DFT results

CsRbPb₂F₆ (space group Amm2) by HSE06 => theoretical Eg^dir 4.82 eV
KBiTi₂O₆ (space group R3) by HSE06 => theoretical Eg^dir 4.14 eV [measured: K0.5Bi0.5TiO3 (alloy, P4mm): optical gap = 3.01 eV (ceramic, direct, (αhν)^2 plot, UV-visible Tauc plot)]
Nb2B (space group Cmcm) by PBEsol with the coupling to phonons => Sommerfeld constant γ 6.47 mJ/(mol K²)
MgAl2Te2S2 (space group P-3m1) by r2SCAN => net magnetization 0.00 Bohr magnetons per atom
LiBi (space group Pnma) by r2SCAN+rVV10 => maximum directional plasma frequency ωp,max 8.69 eV, ħω_p,max − ħω_p,min 6.25 eV
PbSnI₄ (space group P2/m) by rev-vdW-DF2 => density 5.55 g/cm^3, energy above the convex hull of competing phases 0 meV/atom
Mg₃Br₅F (space group P31m) by r2SCAN => formation enthalpy -2.00 eV/atom
Y7Ir6Cl2 (space group I4/mmm) by r2SCAN+rVV10 => V/N 20.4 Å³ per atom
Na₂PdH₂ (space group I4/mmm) by r2SCAN => formation enthalpy -0.32 eV/atom
NaAsF₆ (sodium hexafluoroarsenate(V)) (space group I4/m) by r2SCAN => V/N 15.6 Å³ per atom
MgHf₄C₃ (space group R-3m) by r2SCAN => density 10.47 g/cm^3, energy above the convex hull of competing phases 28 meV/atom, E_coh per atom 7.09 eV/atom, DOS at the Fermi level 0.34 per eV per atom
LuTiNbO₆ (space group Cm) by HSE06 => ε∞ 4.24, wavenumber of the lowest optical phonon at the Γ point 94 cm^-1, frequency of the highest optical mode at the Γ point (LO–TO splitting included) 877 cm^-1